DFT results

HSE06 ΔSCF on r²SCAN+rVV10 geometries run on dried amorphous SiO2, with strained, exposed Si and 1.4 free OH per nm², C atom (bonded to 3 H and C) of intact adsorbed BuSH, coverage 0.69 per nm² (remark: not checked against measurements; one small patch, and a learned potential made the glass; the surface is metastable, as it has a lower form) finished: core-level C 1s binding-energy shift (relative to C bonded to 3 H and C in gaseous BuSH) = -0.36 eV